First-principles data

Hg2Zn6S7Se (P3m1)
functional: SCAN+rVV10
electron effective mass m*: 0.14 mₑ

Cd3Hg2SeTe4 (R3m)
functional: SevenNet-0 (machine-learned potential)
elastic constant C44: 8.42 GPa
Poisson's ratio (Voigt–Reuss–Hill average): 0.373
aggregate compressional wave velocity V_P: 2.779 km s⁻¹
isotropic aggregate V_S: 1.249 km s⁻¹
Debye temperature from elastic wave velocities: 127.8 K